crystal	system	theory	remark	result
O vacancy with an extra NH near the interface between amorphous InGaZnO₄ and its amorphous SiO₂ overlayer (structural model 2)	0.5 Å into the amorphous InGaZnO4 from interface 2	HSE06	one site in one model; not checked against measurements	Eb (positive if bound) relative to an isolated NH radical at fixed charge 0 5.73 eV
single oxygen vacancy with an added NH unit near the amorphous Al₂O₃/amorphous InGaZnO₄ heterointerface	5.1 Å into the amorphous Al2O3 from interface 1	HISS	one site in one model; a nearby site is lower; a lower state of another sort isn't counted; a lower structure may be missing; not checked against measurements	Eb (positive if bound) relative to an isolated NH radical at fixed charge +2 2.09 eV; binding energy with respect to a gas-phase NH radical (positive when bound) for EF at the valence band edge of amorphous InGaZnO₄ 2.09 eV; energy required to remove the bound NH as a free radical with the electron chemical potential at mid-gap of amorphous InGaZnO₄ 2.38 eV; energy needed to detach the bound NH as a free radical when the Fermi level lies at the conduction band minimum (CBM) of amorphous InGaZnO₄ 5.93 eV
single oxygen vacancy with an added NH unit near the amorphous HfO₂/amorphous In₂O₃ heterointerface	6.5 Å into the amorphous In2O3 from interface 1	HSE06	one site in one model; a lower structure may be missing; not checked against measurements	energy needed to detach the bound NH as a free radical when the Fermi level lies at the conduction band minimum (CBM) of amorphous In₂O₃ 3.76 eV